Computed values

When the (010) surface of Nb2O5 (Pmmn) (19.3 Å film) is calculated with PW91 (remark: doubtful: it includes the strain energy of another functional's geometry), the surface energy γ is 0.63 J/m^2.
When the (110) surface plane of Pb3Se2Te (No. 139) (6.2 Å thick layer) is calculated with GGA-PBEsol (remark: doubtful), the surface energy γ is 0.15 J/m^2.
We ran r2SCAN meta-GGA on the (110) surface of ScVSi4 (F222) (8.3 Å film) (remark: doubtful: it includes the strain energy of another functional's geometry) and found that its surface energy γ is 1.83 J/m^2.
When the (010) surface plane of InGa5As6 (No. 8) (6.2 Å thick layer) is calculated with GGA-PBE, the surface energy γ is 0.57 J/m^2.